Calculated properties

compound & space group & system & functional & remark & isotropic ¹¹⁹Sn hyperfine coupling constant A_iso [MHz] & axial component b of the tin-119 hyperfine tensor (A∥ = A_iso + 2b) [MHz] \\
\hline
rutile SnO2 & P42/mnm & Sc on Sn's site, charge +1, spin 1, about C2v symmetry, nucleus: Sn with 6 O at 2.00 to 2.18 Å, 2.18 Å from the atom with the most spin, mean of 2 alike & HSE06 hybrid DFT & the isotropic part lacks core polarization & 60.5 & 2.39 \\